Calculated properties

r2SCAN+rVV10 predicts that orthorhombic CaZnSe2 [Pmn2_1] has a bulk elastic modulus of 48 GPa.